First-principles data

PBE predicts that CdNiSi2O6 (C2/c) has an E$_{f}$ of -2.0 eV atom⁻¹.
PET-OMat-S (machine-learned potential) predicts that laitakarite (Bi$_{4}$Se$_{3}$) (remark: doubtful: it includes the strain energy of another functional's geometry) has an E$_{f}$ of -0.2 eV atom⁻¹.
PBE gives Ge$_{2}$Ga$_{2}$Te$_{5}$ (P$\bar{3}$m1, no. 164) (remark: doubtful: it includes the strain energy of another functional's geometry) an E$_{f}$ of -0.1 eV atom⁻¹.
WC predicts that Cd$_{2}$SSe (P3m1, no. 156) has an E$_{f}$ of -0.6 eV atom⁻¹.